DFT results

Task: estimate the WC result for the rhombohedral ordered Mg0.25Cd0.25Hg0.5Te (11-20) surface (space group R3m) (9.2 Å film).
Answer: E_vac − E_CBM 3.82 eV

Task: estimate the MACE-MPA-0 (machine-learned potential) result for monoclinic ordered Mg0.25Cd0.25Zn0.5Se0.75S0.25 (space group Cm).
Answer: aggregate shear-wave velocity VS 2.066 km s⁻¹ and Debye temperature from elastic constants 235.3 K